Calculated properties

Within PBEsol, CaLa in P4/nmm (remark: doubtful) is found to have an avg. Fermi velocity vF of 1.746 10⁵ m/s.

lanthanum tantalate in I41/a, no. 88 (+1.2% equibiaxial strain in (001)) was studied in HSE06, where its strain along the (001) plane normal equals -0.983 %.

Within r2SCAN, Co7In in Fm-3m, no. 225 is found to have a volume per atom of 12.1 Å³/atom.

Within rVV10, HgGaBr4 in P-1, no. 2 (under 3 GPa) (remark: without LO-TO splitting) is found to have a maximum zone-center phonon frequency (no LO-TO splitting) of 280 cm-1.

TaZr2W2Mo in Amm2, no. 38 was studied in r2SCAN+SOC, where its heat of formation equals 0.11 eV per atom.

Within HISS, Sc3Ni2Zn in P4/mmm, no. 123 (with the lattice vectors of Sc3Pd2Zn) is found to have a theoretical band gap of 0.00 eV.

Within vdW-DF2, In4Al2P3Sb3 in P3m1, no. 156 is found to have a heat of formation of -0.24 eV per atom.

MgY2Ag in Fm-3m was studied in r2SCAN, where its a-axis lattice constant equals 7.433 angstrom, its ρ equals 5.014 g cm⁻³ and its mean nearest-neighbor separation equals 3.219 angstrom.

Ba2CaB2Te2Se4 in P-1 was studied in PBEsol, where its orientationally averaged effective hole mass (harmonic average) equals 0.519 mₑ.

Ga4AlAs2Bi3 in Imm2, no. 44 (with the lattice vectors of Ga4AlAs2Sb3) was studied in r2SCAN, where its electronic density of states near the Fermi level (within about 0.2 eV) equals 0.013 states/eV per atom.

Within HSEsol, KLa2RuO6 in C2/m, no. 12 (remark: not the ground state) is found to have an average electron effective mass of 1.06 mₑ.

ScIrSn in F-43m was studied in PBEsol, where its volume per atom equals 20.9 Å³/atom.